Simulation summary

According to binary-encounter-Bethe (BEB) theory on G0W0 levels//ωB97X-D3(BJ), gaseous GeHEt3 (name: triethylgermane) (remark: this method missed its lab check) has a peak total electron-impact ionization cross section of 22.6 Å².
According to HSE06 ΔSCF on r2SCAN+rVV10 geometries, an S atom (bonded to H and C, and to Ga of the surface; donating an H bond to O) of intact adsorbed EtSH on clean β-Ga₂O₃(010) surface (adsorbed at an areal density of 0.73/nm²) (remark: not checked against measurements; the surface is metastable, as it has a lower form; at best metastable, as a reacted form is lower) has a core-level S 2p3/2 binding-energy shift (relative to S bonded to H and C in gaseous EtSH) of 0.55 eV.
At the HSE06 level, O at the Se position paired with a W vacancy defect in 2H-tungsten diselenide (2H polytype, at the measured lattice, charge -1, Cs symmetry, local vibrational mode: the highest of 4) (remark: the ground state's spin is unsure) shows a harmonic wavenumber of 618 cm-1.
According to DD-PBE0 on r2SCAN geometries, an excess Ir atom in non-crystalline Ta₃N₅ (q = +1, EF = Eg/2 above the VBM, average of the lowest-energy sites of all cells) (remark: not checked against measurements; a learned potential made the glass) has a solution energy (against a free Ir atom) of -6.69 eV.
At the r²SCAN level, N at the O position paired with N at the O position in cubic scandium oxide in Ia-3, No. 206 (charge +3, C1 symmetry, local vibrational mode: the only one, mainly a stretch of N-N) (remark: its lab check passed, but had no case like this) shows an isotope shift of the harmonic wavenumber (¹⁵N in place of ¹⁴N at both of the defect's N) of -64.2 cm-1.
At the r²SCAN level, Ga/P co-doped tetragonal Hf₀.₅Zr₀.₅O₂ (P42/nmc) with 3.12% Ga and 3.12% P on the cation sites (zero pressure, one Hf₁₅Zr₁₅GaPO₆₄ SQS) (remark: not checked against measurements) shows a shortest edge of the pseudocubic cell of 5.068 Å, a middle edge of the pseudocubic cell of 5.076 Å and a longest edge of the pseudocubic cell of 5.214 Å.
According to r²SCAN, Mo migration by the vacancy mechanism in TaB2 in P6/mmm (on Ta's site, paired with a vacancy of Ta) (remark: this method missed its lab check; the ideal crystal is unstable in this method) has an activation energy of diffusion at a fixed vacancy concentration of 5.60 eV.
At the ωB97M-V/SMD//B3LYP-D4 level, the 2nd TS for Si-Sn cleavage with HF₂⁻(aq) as the etching species and the SiH₂(OH)-SnH₃ cluster standing in for SiGeSn (3 further explicit waters, etchant at 1 mol/L, associative path; at this point: Si-Sn breaks) shows a Si-Sn Wiberg bond order (bond to the leaving group) of 0.51, an intrinsic atomic orbital charge on the central Si of 1.22 e and an intrinsic atomic orbital charge on the leaving Sn of 0.04 e.
At the HSE06-D3(BJ)//r2SCAN+rVV10 level, the reaction HfBr2* + F* + HBr(g) → HfBr3* + HF(g) at a top Hf atom (originally bonded to 6 F; already out on the surface, 6.3 Å from its lattice site) on fluorinated (-111) surface of monoclinic HfO₂ with 18.3 F atoms per nm² (reconstructed surface, 1.31 nm² cell) (remark: not checked against measurements; the surface has many rebuilt forms, and lower ones may exist; the surface is metastable, as it has a lower form) shows a reaction energy of the ligand's uptake of 0.13 eV.
At the HSE06 on r2SCAN geometries level, an In atom (bonded to 6 O at 2.07 to 2.36 Å) in amorphous InGaO_x (In/Ga = 1/5) (sample 3, generated by quenching, no defect introduced) (remark: such values missed their lab check, which had only other elements; a learned potential made the glass; the sign means little, as η is near 1) shows a quadrupole coupling C_Q of ¹¹⁵In of -185 MHz.
At the binary-encounter-Bethe (BEB) theory on G0W0 levels//ωB97X-D3(BJ) level, gaseous LuBr2 (name: lutetium dibromide) (remark: not checked against measurements) shows an electron-impact ionization rate coefficient (Maxwellian electrons, kT = 2 eV) of 7.8e-16 m³/s, an electron-impact ionization rate coefficient (Maxwellian electrons, kT = 3 eV) of 5e-15 m³/s, an electron-impact ionization rate coefficient (Maxwellian electrons, kT = 5 eV) of 2.7e-14 m³/s and an electron-impact ionization rate coefficient (Maxwellian electrons, kT = 10 eV) of 1.2e-13 m³/s.
According to LAK on r2SCAN geometries, an In atom (bonded to 5 O; to 4 O without the defect; 2.48 Å from the defect) at interstitial H (charge -1; as a hydroxyl; nearest metals In at 2.4 Å, In at 2.5 Å, In at 2.7 Å, In at 2.9 Å and Ga at 3.2 Å) in amorphous InGaZnO_x (In/Ga/Zn molar ratio 10/1/1) (remark: such values missed their lab check, which had only other elements; a learned potential made the glass; it may ionize in a larger cell; metals trap two of the electrons, and in HSE06 such forms are almost never as stable as charge +1; includes a lasting rearrangement of the glass) has a quadrupole coupling C_Q of ¹¹⁵In of -122 MHz.